Calculations on Cd2HgSe4Zn in Cm, monoclinic with DFT-r2SCAN yield an average nearest-neighbor distance around Hg (CN = 4) of 2.661 angstrom and an average nearest-neighbor distance around Zn (CN = 4) of 2.498 angstrom.

Calculations on antiperovskite InLa3O with mBEEF yield a formation energy from the elements of -1.6 eV atom⁻¹.

Calculations on AlHg2 in Cmmm, orthorhombic with DFT-r2SCAN (remark: without LO-TO splitting) yield a highest optical phonon frequency at Γ of 164 cm⁻¹.

With PBEsol+U+D4, we obtain for CaCu2SiS4 in I-42m a θ_D from elastic constants of 260.7 K.